Simulation summary

r2SCAN meta-GGA gives hafnium at the aluminum position complexed with an aluminum vacancy in α-aluminum oxide (in the q = -2 charge state) a Bader charge of Al (one atom 0.9 Å from the defect's centre) of 2.51 e, a Bader charge of O (one atom 1.1 Å from the defect's centre) of -1.57 e, a Bader charge of O (one atom 1.8 Å from the defect's centre) of -1.67 e, a Bader charge of O (one atom 2.0 Å from the defect's centre) of -1.67 e, a Bader charge of O (one atom 2.2 Å from the defect's centre) of -1.67 e and a Bader charge of O (one atom 2.4 Å from the defect's centre) of -1.67 e.